HSE06 gives the (111) surface of rock-salt PbSe in Fm-3m (ending in half a plane of Pb over Se, from the bulk band edges) an EA of 3.32 eV. Experiment gives PbSe (Fm-3m) an electron affinity of 4.2 eV.

r²SCAN gives the C_{B}–C_{N} pair in c-boron nitride a transition level ε(+1/0) measured from the VBM of -0.15 eV.